DFT results

At the rev-vdW-DF2 level, interstitial oxygen just below the aluminum-terminated (110) surface of Al3Ti (5.7 O/nm² adlayer (4 per cell), weakest-bound atom placed in its most stable position 2.15 to 4.3 Å beneath the surface, all others adsorbed) shows a maximum host displacement Δr_max due to all O atoms in the cell of 0.46 angstrom and a host deformation energy E_def (per cell, all O atoms combined) of 1.25 eV.